Computed values

When the (1 1 0) surface of tetragonal Ti3RhPt2 in P4/mmm (8.0 Å thick layer) is calculated with HSE, the near-Fermi-level density of states (DOS, window half-width ≈ 0.2 eV) is 0.694 states/eV per atom.

When the (1 0 0) surface of orthorhombic Cd2SSe in Pmmn (5.8 Å thick layer) is calculated with r²SCAN, the near-Fermi-level density of states (DOS, window half-width ≈ 0.2 eV) is 0.225 states/eV per atom.

We ran WC on a (10-10) film of MgIn2As2 (about 10 Å thick (on the ordered crystal's own axes), with Tl for the outermost In) and found that its near-Fermi-level density of states (DOS, window half-width ≈ 0.2 eV) is 0.609 states/eV per atom.

We ran HSE on the (1 0 0) surface of tetragonal Mg2Pd in I4/mcm (6.3 Å thick layer) and found that its near-Fermi-level density of states (DOS, window half-width ≈ 0.2 eV) is 0.358 states/eV per atom.